DFT results

When orthorhombic Ba2GaSe5Sn (Cmc2_1) is calculated with r2SCAN+rVV10, the average QTAIM atomic volume of Ba is 26.7 Å^3, the average QTAIM atomic volume of Ga is 15.1 Å^3, the average QTAIM atomic volume of Sn is 20.3 Å^3 and the average QTAIM atomic volume of Se is 34.0 Å^3.
When Rh5Si3 (Pbam) is calculated with r2SCAN, the average QTAIM atomic volume of Rh is 15.5 Å^3 and the average QTAIM atomic volume of Si is 9.4 Å^3.